When CHCNC(ads) → CHC(ads) + CN(ads) on Ru(10-15) is calculated with optB88-vdW//rev-vdW-DF2 (remark: not checked against measurements), the reaction energy for separately adsorbed reactants and products is -1.76 eV. When a C atom (in C13H17HfO; bonded to H, 2 C and Hf; one of 8 alike) of the adsorbed product of the step N-H* + Hf(MeCp)2Me(OMe) → N-Hf(MeCp)2(OMe)* + CH4 on (0001) surface of β-Si3N4 with NH2 and NH coverages of 6.0 and 6.0 nm⁻² (0.67 nm⁻² coverage) is calculated with PBEsol ΔSCF on r2SCAN+rVV10 geometries (remark: its lab check passed, but had no case like this; the product may have lower forms), the C 1s binding energy (referenced to the vacuum level of the adsorbate-free surface, calibrated to one measured line) is 288.81 eV. When H2O adsorbed on C54-TiSi2(111) with Si termination is calculated with detailed balance with unit sticking on r2SCAN+rVV10//rev-vdW-DF2 (remark: the same calculation in rev-vdW-DF2 missed its lab check on binding energies), the log10(k_des/s⁻¹) at 200 °C is 11.4, the log10(k_des/s⁻¹) at 300 °C is 12.0 and the log10(k_des/s⁻¹) at 400 °C is 12.4. We ran RPBE on rescaled r2SCAN geometries on cleavage fracture along a (111) sheet of O_i defects in cubic Al (space group Fm-3m) (Γ_O = 3.63 nm⁻² (1 per 4 primitive 2D cells), cell charge q = 0, cleaved between atomic planes spaced by 2.30 Å) (remark: not checked against measurements) and found that its change in relaxed cleavage energy per oxygen atom (energy of segregation from the crystal to the cleaved surface, negative means embrittlement) is -1.05 eV, its relative change in relaxed cleavage energy compared with the pristine crystal is -38.7 % and its relaxed cleavage energy (sum over both faces) is 0.927 J m-2. We ran HSE06 on Sn_In + H near the interface of amorphous HfO2 on amorphous In2O3 (3.0 Å deep in a-In2O3, measured from interface 1) (remark: one site in one model; includes a wider rearrangement of the stack; not checked against measurements) and found that its passivation reaction energy referenced to H2 molecules, with the Fermi level at mid-gap of amorphous In2O3 (negative = exothermic) is -2.26 eV. When tetrakis(tert-butoxo)hafnium adsorbed on a full inhibitor layer of trimethoxy(propyl)silane (bound by Si(nPr)(OMe)3 + H* → SiC5H13O2* + CH4O; 2.8 per nm²) on amorphous SiO2 with 4.1 OH per nm² (1.45 nm² cell) is calculated with r2SCAN+rVV10 (remark: one patch of a glass that a learned potential made; the slab has a lower form), the shortest H–O distance between the molecule and an inhibitor (H in the molecule, O in the inhibitor) is 2.36 Å, the vertical position of the precursor's Hf atom relative to the topmost non-hydrogen atom of the unperturbed layer, positive above is 2.9 Å and the q_Bader of the adsorbed molecule is 0.01 e. When tetrakis(dimethylamido)zirconium adsorbed on a full inhibitor layer of acetylacetone (enol) (bound by Hacac → C5H7O2* + ½ H2; 2.7 per nm²) on clean tungsten (110) surface (10 Pa gas pressure, 1.48 nm² cell) is calculated with transition-state theory on rev-vdW-DF2//r2SCAN+rVV10 (remark: not checked against measurements; with estimated vibrations), the log10 of the equilibrium fractional coverage of the molecular (non-dissociated) precursor state at 250 °C, ignoring its reactions is -9.7. When F on O's site in amorphous Ga-Zn oxide (Ga:Zn = 5:1) (at an O site originally bonded to Ga at 1.80 Å, Ga at 1.83 Å, Zn at 2.03 Å) is calculated with DD-PBE0 (remark: a learned potential made the glass; not checked against measurements; one site in one model; the ion has left its site, so it's more like an interstitial near a neutral vacancy), the transition level ε(1−/1+) measured down from the CBM is 0.45 eV. We ran transition-state theory with Eckart tunneling on CCSD(T)//ωB97X-D3(BJ) on the gas-phase oxidative addition IrCl(CO)3 + H2O → IrH(OH)Cl(CO)3 (remark: the same calculation in ωB97M-V missed its lab check on rates; may be far slower at low pressure; its basis overbinds saddles with such heavy atoms, so the barrier is probably too low) and found that its log₁₀[k∞(100 °C)/(cm³ molec⁻¹ s⁻¹)] is -38.9, its log₁₀[k∞(200 °C)/(cm³ molec⁻¹ s⁻¹)] is -33.6, its log₁₀[k∞(300 °C)/(cm³ molec⁻¹ s⁻¹)] is -30.1 and its log₁₀[k∞(400 °C)/(cm³ molec⁻¹ s⁻¹)] is -27.5. We ran r²SCAN on an O atom (bonded to 2 In and 2 Zn; 3.62 Å from the defect) at interstitial H (charge -1; as H on metal; nearest metals Ga at 1.6 Å, Zn at 2.0 Å, Ga at 2.7 Å, Ga at 2.8 Å and Zn at 3.0 Å) in a-InGaZnO4 (cooling rate 3 K/ps) (remark: not checked against measurements; a learned potential made the glass; usually not the lowest form at this charge; without the cell's charged background, about 0.2 eV higher per unit of positive charge; with the core hole its sign may differ) and found that its initial-state O 1s core-level shift (CLS) from the mean O binding energy in the defect-free film is 0.38 eV and its O 1s BE shift (initial state only, same atom, defective minus pristine) is 0.03 eV. We ran LDA on SnS-structured monolayer GeSe (at +4% strain along the zigzag axis with the other axis held, in a form with the polar displacement turned along the zigzag axis, on the polar form's lattice) (remark: not checked against measurements) and found that its energy relative to the polar phase is -11.86 meV per 4-atom cell. We ran ωB97M-V/SMD//B3LYP-D4 on the third transition state in the aqueous cleavage of the Zn-O bond of Zn(OH)(H2O)2-OZn(OH)(H2O)2 (a cluster model of an oxide of In, Ga, Zn or Sn, such as IGZO or ITO) by H2PO4⁻ (3 further explicit waters, etchant at 1 mol/L, a path on which the metal first binds the new group; at this point: Zn-O breaks) and found that its Zn-O Wiberg bond order (bond to the leaving group) is 0.03, its intrinsic atomic orbital partial charge on the central zinc atom is 1.56 e and its intrinsic atomic orbital (IAO) charge of the departing oxygen is -1.08 e.